Simulation summary

According to mBEEF, rhombohedral Al$_4$BiAsSb$_2$ [R3m, rhombohedral] has an enthalpy of formation of -0.27 eV atom⁻¹.

According to DFT-r2SCAN, D019 WIr$_3$ [P6$_3$/mmc, hexagonal] has an enthalpy of formation of -0.36 eV atom⁻¹.